Computed values

1. zinc-blende GaSb (F-43m), (001) in-plane biaxial strain of +2%, no out-of-plane cell relaxation: PBEsol theoretical energy gap 0.00 eV; vs expt.: unstrained GaSb (zinc blende, F-43m): band gap 0.73 eV (300 K, direct)
2. Cu3Au-type Ni3Mn: PBEsol magnetization M 1.13 Bohr magnetons per atom; vs expt.: saturation moment per atom 1.02 μB (Cu3Au type (L1_2))